First-principles data

compound	space group	method	result
Zr3ZnN	Cmcm	r²SCAN	rms displacement along one axis at 298 K (Zr) 0.065 Å; rms displacement along one axis at 298 K (Zn) 0.083 Å; rms displacement along one axis at 298 K (N) 0.069 Å
2H-CuFeO2	P63/mmc	r²SCAN+U	rms displacement along one axis at 298 K (Cu) 0.111 Å; rms displacement along one axis at 298 K (Fe) 0.073 Å; rms displacement along one axis at 298 K (O) 0.075 Å